compound & symmetry & theory & result \\
\hline
Pd5P & C2/m & r²SCAN & unscreened plasma energy of the conduction electrons 4.44 eV; lowest of the three principal unscreened plasma energies 4.23 eV; localized surface plasmon resonance quality factor −ε1/ε2 at 633 nm 0.42; absorptance averaged over the solar spectrum in the opaque limit 38 %; luminous transmittance of a 10 nm thick film 29 %; hyperbolic spectral bandwidth Δ(ħω) 0.00 eV \\
Ca2Pd3AgSb4 & P-4m2 & r²SCAN & interband part of Im ε(ω) at a photon energy of 3 eV 10; interband part of Im ε(ω) at a photon energy of 5 eV 7.6 \\
Fe2Co & P-3m1 & r²SCAN & unscreened plasma energy of the conduction electrons 6.18 eV; first (lowest) plasmon energy 6.99 eV; localized surface plasmon resonance quality factor −ε1/ε2 at 633 nm 0.03; absorptance averaged over the solar spectrum in the opaque limit 38 %; luminous transmittance of a 10 nm thick film 22 %; hyperbolic spectral bandwidth Δ(ħω) 0.00 eV \\
Ca2MgS3 & P-3m1 & r²SCAN & K/μ 1.53; vl 6.90 km/s; S-wave velocity VS 4.08 km/s; Debye velocity 4.52 km/s; ΘD 486 K; minimum lattice thermal conductivity 1.1 W/(m·K) \\
Ba2CmF8 & C2/m & r²SCAN & dNN(Cm–F) 2.15 Å; NN Ba–F separation 2.62 Å \\
Pt2VGa & P4/mmm & r²SCAN & ⟨V_Bader⟩(Pt) 18.8 Å^3; ⟨V_Bader⟩(V) 10.3 Å^3; ⟨V_Bader⟩(Ga) 10.6 Å^3 \\
Fr4HgP2 & R-3m & r2SCAN+rVV10 & electron DOS effective mass 0.25 m₀; effective DOS Nc (T = 300 K) 3.2e+18 per cm³; CB1–CB2 separation 1.26 eV; mh 1.1 m₀; m*_DOS,h 2.2 m₀; VB effective density of states at 300 K 8e+19 per cm³ \\
TcOF4 & P63/m & r2SCAN+rVV10 & calculated smallest direct band-gap energy Eg,dir 1.79 eV \\
LaCeO2Se & P3m1 & r²SCAN & formation energy -3.4 eV/atom \\
PtGa5 & P21/m & r²SCAN & ⟨q_Bader⟩(Pt) -1.38 e; ⟨q_Bader⟩(Ga) 0.28 e \\
V2RhIr9 & P4/mmm & r²SCAN & calculated energy band gap 0.0 eV \\
RbNaHgF6 & P312 & r²SCAN & average electron effective mass 18.00 m₀ \\
Ag3TcBr7 & Cm & HSE06 & calculated energy band gap 2.0 eV \\
La2YSe4 & Cmcm & r2SCAN+rVV10 & formation energy -2.2 eV/atom \\
NiInGaO4 & Imma & r2SCAN+U & NN Ga–O separation 1.88 Å; NN Ni–O separation 2.08 Å; NN In–O separation 2.15 Å \\
KCeSe4 & P4/nbm & HSE06 & calculated smallest direct band-gap energy Eg,dir 2.09 eV \\
Ag5(PO4)Se & P4/nmm & r²SCAN & elastic stiffness C11 88.6 GPa; elastic stiffness C12 56.2 GPa; elastic stiffness C13 60.4 GPa; elastic stiffness C33 99.7 GPa; elastic stiffness C44 25.8 GPa; elastic stiffness C66 27.2 GPa \\
La2GaSbO7 & Imma & r²SCAN & hole mass along the b-axis 3.3 m₀; effective mass of holes in the a direction 5.6 m₀; c-axis hole effective mass 14 m₀ \\
Zn5Bi & P6/mmm & r²SCAN & real part ε1 of the complex permittivity for 633 nm light -34; ε″(633 nm) 35 \\
Au8InGe2 & C2/m & r²SCAN & ⟨V_Bader⟩(Au) 19.3 Å^3; ⟨V_Bader⟩(In) 15.8 Å^3; ⟨V_Bader⟩(Ge) 15.5 Å^3 \\
Mg2Ir2Si3 & C2/m & r²SCAN & perceptual lightness L* 70; a* value 4; yellowness (b*) 3; C*ab 5 \\
K2B2S5 & Pnma & r2SCAN+rVV10 & calculated energy band gap 3.0 eV \\
SrIn & Cmcm & r²SCAN & electric field gradient Vzz at Sr 2.07 ×10²¹ V/m²; Sr quadrupolar asymmetry parameter ηQ 0.13; size of the Sr NMR quadrupolar coupling CQ 15.3 MHz; highest nuclear quadrupole resonance frequency of strontium 2.54 MHz; electric field gradient Vzz at In 10.8 ×10²¹ V/m²; In quadrupolar asymmetry parameter ηQ 0.34 \\
CsFeBP3O11 & Pnma & r2SCAN+U shifted to the HSE06 gap & refractive index extrapolated to infinite wavelength 1.63; high-frequency relative permittivity 2.65; n(589 nm) 1.65; double refraction at long wavelengths 0.012; Δn at 589 nm 0.015; V-number 35 \\